Calculated properties

DFT-HSE06 gives OPbS₂Th [P4/nmm] a calculated smallest direct band-gap energy Eg,dir of 1.71 eV.
DFT-HSE06 gives the thallium gold bromide TlAuBr₂ [I4/mcm] a calculated bandgap energy of 1.92 eV.
DFT-r2SCAN gives the niobium nickel carbide Nb₂NiC₂ [I4/mmm] a calculated bandgap energy of 0.00 eV.
r2SCAN+U predicts that the lithium nickel iron oxide LiNi₃FeO₅ [Cm] has a max. atomic moment of 3.92 μB, a volume magnetization μ0M of 0.00 T and an energy of the lowest non-ferromagnetic order relative to the ferromagnetic state of -92 meV per magnetic atom.
DFT-r2SCAN gives Ge₅IrLi₁₀O₁₈ [C2] a calculated bandgap energy of 0.81 eV.
DFT-r2SCAN gives NiSe [P63/mmc] an enthalpy of formation of -0.31 eV per atom. Experiment gives NiSe (phase not stated) a formation enthalpy of -14.1 kcal/mol (298 K).
DFT-r2SCAN gives CrAl₂ intermetallic [I4/mmm] (non-spin-polarized) a V/N of 13.6 Å3/atom.
DFT-PBE predicts that the potassium cobalt palladium fluoride K₂CoPdF₆ [P2₁/m] has an enthalpy of formation of -2.02 eV per atom.